Computed values

compound & case & theory & remark & energy change on moving the solute from a substitutional site in bulk Si to the segregation site [eV] \\
\hline
B substituted for Si in the Σ5 (CSL) (210)[001] symmetric tilt grain boundary of Si (diamond structure) & substituting for Si on the boundary plane, charge -1, one solute atom per 0.99 nm² & DFT-r2SCAN & not checked against measurements; no finite-size charge correction & 0.12 \\